- TlBiCl4 (Cmmm): PET-OMAD-S (machine-learned potential) ΔHf -1.0 eV/atom
- CsLiCdF4 (P4/mmm): rVV10 ΔHf -2.4 eV/atom
- BaSrCd4Sb4 (P2/m): LDA (remark: doubtful: it includes the strain energy of another functional's geometry) ΔHf -0.5 eV/atom
- ReSn2S6 (P-3m1): GGA-PBE (remark: doubtful: it includes the strain energy of another functional's geometry) ΔHf -0.2 eV/atom
- Cd2Hg4S3Te3 (P3m1): r²SCAN (remark: doubtful: it includes the strain energy of another functional's geometry) ΔHf -0.3 eV/atom
- alpha-germanium telluride: SevenNet-0 (machine-learned potential) ΔHf -0.1 eV/atom; vs experiment: formation enthalpy = -7.8 kcal/mol (298 K)
- In4Ga3Sb7 (R3m), R3m order with 43% unlike pairs: GGA-PBEsol ΔHf -0.1 eV/atom
- La3CoPbO8 (Cmcm): PBE+U ΔHf -2.8 eV/atom
- GeIn2S2Te2 (Imm2): SevenNet-l3i5 (machine-learned potential) ΔHf -0.2 eV/atom
- GeSi11 (Cm): LDA (remark: doubtful: it includes the strain energy of another functional's geometry) ΔHf 0.0 eV/atom
- Bi2NbTe3 (P-3m1): rev-vdW-DF2 (remark: doubtful: it relaxed to a cell whose proportions differ from the given one's by over 8%) ΔHf 0.3 eV/atom
- ZrHf2NbN4 (Cmmm): GGA-PBE ΔHf -1.7 eV/atom
- BN (boron nitride) (P63/mmc), starting from the NiAs-type structure: rev-vdW-DF2 ΔHf 0.4 eV/atom; vs experiment: BN (hexagonal, P63/mmc): formation enthalpy = -254.4 kJ/mol (298 K)
- WVS2Se2 (P3m1): PET-OMat-S (machine-learned potential) (remark: doubtful: it includes the strain energy of another functional's geometry) ΔHf -0.7 eV/atom
- Pb2ZrTiO6 (PZT 50/50) (Pmm2): r²SCAN (remark: doubtful: it includes the strain energy of another functional's geometry) ΔHf -2.7 eV/atom
- Cr5B4C2 (Cmmm): GGA-PBE ΔHf -0.1 eV/atom